DFT results

diamond cubic Si (space group Fd-3m), Al on Si's site next to Au on Si's site, charge +1, spin 1/2, about Cs symmetry, nucleus: Si with 3 Si at 2.34 to 2.36 Å and 1 Au at 2.42 Å, with the most spin; r²SCAN on HSE06 geometries (remark: the isotropic part lacks core polarization); ²⁹Si isotropic hyperfine coupling constant: -58.9 MHz; ²⁹Si anisotropic hyperfine parameter b (with A∥ = a + 2b): -24.9 MHz